the aqueous cleavage of the Ge-Se bond of GeH2(OH)-SeGeH3 (a cluster model of GeSe) by H3PO4 (3 further explicit waters, etchant at 1 mol/L, direct path with no adduct) was studied in ωB97M-V/SMD//B3LYP-D4 (remark: this method missed its lab check; the change with temperature is unreliable; rough, as its top isn't a saddle), where its Gibbs energy barrier at 80 °C (largest rise from the reactants or any minimum reached first) equals 92.9 kJ/mol, its log10 of the Eyring rate per bond in s⁻¹ (80 °C, 1 mol/L of etchant) equals -0.9, its Gibbs energy barrier at 160 °C (largest rise from the reactants or any minimum reached first) equals 109.9 kJ/mol and its log10 of the Eyring rate per bond in s⁻¹ (160 °C, 1 mol/L of etchant) equals -0.3.
the aqueous oxidation of the Si-H bond of Si(CH3)3-H (a cluster model of hydrogen-rich SiC or SiCO) by peracetic acid (one-step oxidation, [etchant] = 1 M, 3 extra explicit H2O) was studied in ωB97M-V/SMD//B3LYP-D4 (remark: this method missed its lab check; the change with temperature is unreliable; B3LYP-D4 and ωB97M-V disagree, so the saddle may be misplaced; probably too high, as this functional overestimates saddles with a long O-O bond), where its Gibbs energy barrier at 80 °C (largest rise from the reactants or any minimum reached first) equals 136.6 kJ/mol and its log10 of the Eyring rate per bond in s⁻¹ (80 °C, 1 mol/L of etchant) equals -7.3.
Within ωB97M-V/SMD//B3LYP-D4, the aqueous cleavage of the Zr-O bond of Zr(OH)3-OZr(OH)3 (a cluster model of ZrO2) by H3PO4 (no further explicit waters, etchant at 1 mol/L, a path on which the metal first binds the new group) (remark: this method missed its lab check; the change with temperature is unreliable; the metal has fewer neighbors than in many solids, so may react far more easily than its film; the metal may hold too few waters; ωB97M-V's barriers on metals are below measured ones; forms with a further bridge, which can be much lower, were left out) is found to have a Gibbs energy barrier at 80 °C (largest rise from the reactants or any minimum reached first, even off the path) of 59.4 kJ/mol, a log10 of the Eyring rate per bond in s⁻¹ (80 °C, 1 mol/L of etchant) of 4.1, a Gibbs energy barrier at 160 °C (largest rise from the reactants or any minimum reached first, even off the path) of 60.7 kJ/mol and a log10 of the Eyring rate per bond in s⁻¹ (160 °C, 1 mol/L of etchant) of 5.6.
Si-O bond cleavage in Si(OH)2-O of ring Si(OH)2O(SiH2O)3 by H3PO4 with H3O⁺ in water (SiO2 cluster model) (associative reaction path, 1 M etchant as a preformed complex, 3 added explicit waters) was studied in ωB97M-V/SMD//B3LYP-D4 (remark: this method missed its lab check; the change with temperature is unreliable), where its Gibbs energy barrier at 80 °C (largest rise from the reactants or any minimum reached first) equals 83.0 kJ/mol, its log10 of the Eyring rate per bond in s⁻¹ (80 °C, 1 mol/L of preassociated etchant) equals 0.6, its Gibbs energy barrier at 160 °C (largest rise from the reactants or any minimum reached first) equals 101.6 kJ/mol and its log10 of the Eyring rate per bond in s⁻¹ (160 °C, 1 mol/L of preassociated etchant) equals 0.7.
Within ωB97M-V/SMD//B3LYP-D4, the reaction of the HF2⁻ anion with Ge(OH)3–OGe(OH)3 (model compound for GeO2) that cleaves the Ge–O linkage in water (with 1 more explicit water and 1 M etchant, adduct-forming associative path) (remark: this method missed its lab check; the change with temperature is unreliable; with so few waters the barrier may be far off) is found to have a Gibbs energy barrier at 80 °C (largest rise from the reactants or any minimum reached first) of 29.3 kJ/mol and a log10 of the Eyring rate per bond in s⁻¹ (80 °C, 1 mol/L of etchant) of 8.5.
Within ωB97M-V/SMD//B3LYP-D4, the aqueous cleavage of the Sn-O bond of Sn(OH)3-OGa(OH)2(H2O) (a cluster model of an oxide of In, Ga, Zn or Sn, such as IGZO or ITO) by acid hydrolysis with H3O⁺ (3 further explicit waters, etchant at 1 mol/L, hydrolysis) (remark: this method missed its lab check; the change with temperature is unreliable; the metal has fewer neighbors than in many solids, so may react far more easily than its film; the metal may hold too few waters; ωB97M-V's barriers on metals are below measured ones; forms with a further bridge, which can be much lower, were left out) is found to have a Gibbs energy barrier at 80 °C (largest rise from the reactants or any minimum reached first) of 52.7 kJ/mol, a log10 of the Eyring rate per bond in s⁻¹ (80 °C, 1 mol/L of etchant) of 5.1, a Gibbs energy barrier at 160 °C (largest rise from the reactants or any minimum reached first) of 55.1 kJ/mol and a log10 of the Eyring rate per bond in s⁻¹ (160 °C, 1 mol/L of etchant) of 6.3.
Within ωB97M-V/SMD//B3LYP-D4, the aqueous oxidation of the Si-Sb bond of SiH2(OH)-SbH2 (a cluster model of antimony-doped silicon) by H2O2 with HF (3 further explicit waters, etchant at 1 mol/L, its parts already together, one-step oxidation) (remark: this method missed its lab check; the change with temperature is unreliable) is found to have a Gibbs energy barrier at 80 °C (largest rise from the reactants or any minimum reached first) of 101.9 kJ/mol and a log10 of the Eyring rate per bond in s⁻¹ (80 °C, 1 mol/L of preassociated etchant) of -2.2.
the aqueous cleavage of the Si-Si bond of SiH(OSiH3)2-SiH3 (a cluster model of silicon's native oxide) by NH2O⁻ (3 further explicit waters, etchant at 1 mol/L, associative path) was studied in ωB97M-V/SMD//B3LYP-D4 (remark: this method missed its lab check; the change with temperature is unreliable), where its Gibbs energy barrier at 80 °C (largest rise from the reactants or any minimum reached first) equals 35.7 kJ/mol and its log10 of the Eyring rate per bond in s⁻¹ (80 °C, 1 mol/L of etchant) equals 7.6.
the aqueous oxidation of the Si-B bond of Si(OH)3-BH3⁻ (a cluster model of boron-doped silicon) by HO2⁻ (3 further explicit waters, etchant at 1 mol/L, one-step oxidation) was studied in ωB97M-V/SMD//B3LYP-D4 (remark: this method missed its lab check; the change with temperature is unreliable; continuum solvation is poor at so high a charge), where its Gibbs energy barrier at 80 °C (largest rise from the reactants or any minimum reached first) equals 94.2 kJ/mol and its log10 of the Eyring rate per bond in s⁻¹ (80 °C, 1 mol/L of etchant) equals -1.1.
Within ωB97M-V/SMD//B3LYP-D4, the aqueous Ge(OH)-OGeOH + H2O2 reaction (Ge–O cleaved, etchant O–O bond preserved, GeO cluster model) (microsolvated by 3 extra waters, 1 mol/L etchant, associative route) (remark: this method missed its lab check; the change with temperature is unreliable) is found to have a Gibbs energy barrier at 80 °C (largest rise from the reactants or any minimum reached first, even off the path) of 46.6 kJ/mol and a log10 of the Eyring rate per bond in s⁻¹ (80 °C, 1 mol/L of etchant) of 6.0.
Within ωB97M-V/SMD//B3LYP-D4, the reaction of the OH⁻ anion with Si(OSiH3)F2–OSiH3 (model compound for SiO2) that cleaves the Si–O linkage in water (microsolvated by 6 extra waters, 1 mol/L etchant, associative route) (remark: this method missed its lab check; the change with temperature is unreliable) is found to have a Gibbs energy barrier at 80 °C (largest rise from the reactants or any minimum reached first) of 70.9 kJ/mol and a log10 of the Eyring rate per bond in s⁻¹ (80 °C, 1 mol/L of etchant) of 2.4.
Within ωB97M-V/SMD//B3LYP-D4, Si-H scission in Si(CH3)3-H, a cluster model of hydrogen-rich SiC or SiCO, by HF2⁻ in water (reactants plus 3 explicit H2O, etchant conc. 1 M, direct non-adduct route) (remark: this method missed its lab check; the change with temperature is unreliable) is found to have a Gibbs energy barrier at 80 °C (largest rise from the reactants or any minimum reached first) of 104.4 kJ/mol and a log10 of the Eyring rate per bond in s⁻¹ (80 °C, 1 mol/L of etchant) of -2.6.
the oxidation of the Si–Ge bond in SiGe (modeled by the cluster SiH(OH)2-GeH3) by H2O2 combined with NH3 in aqueous solution (stepwise oxidation by 1 molar preassociated etchant with 3 added explicit waters) was studied in ωB97M-V/SMD//B3LYP-D4 (remark: this method missed its lab check; the change with temperature is unreliable; ωB97M-V's barriers for Ge and SiGe are far above those from measured etch rates), where its Gibbs energy barrier at 80 °C (largest rise from the reactants or any minimum reached first) equals 63.2 kJ/mol and its log10 of the Eyring rate per bond in s⁻¹ (80 °C, 1 mol/L of preassociated etchant) equals 3.5.
the aqueous cleavage of the Si-O bond of Si(OSiH3)(OH)2-OSiH3 (a cluster model of SiO2) by HF2⁻ (4 further explicit waters, etchant at 1 mol/L, associative path) was studied in ωB97M-V/SMD//B3LYP-D4 (remark: this method missed its lab check; the change with temperature is unreliable), where its Gibbs energy barrier at 80 °C (largest rise from the reactants or any minimum reached first) equals 55.1 kJ/mol and its log10 of the Eyring rate per bond in s⁻¹ (80 °C, 1 mol/L of etchant) equals 4.7.
Within ωB97M-V/SMD//B3LYP-D4, the aqueous cleavage of the Si-N bond of Si(SiH3)2(NH2)-NHSiH3 (a cluster model of silicon-rich nitride) by F⁻ (microsolvated by 3 extra waters, 1 mol/L etchant, associative route) (remark: this method missed its lab check; the change with temperature is unreliable; rough, as its top isn't a saddle; ωB97M-V's Si-N barriers are far below those from measured etch rates) is found to have a Gibbs energy barrier at 80 °C (largest rise from the reactants or any minimum reached first) of 88.9 kJ/mol and a log10 of the Eyring rate per bond in s⁻¹ (80 °C, 1 mol/L of etchant) of -0.3.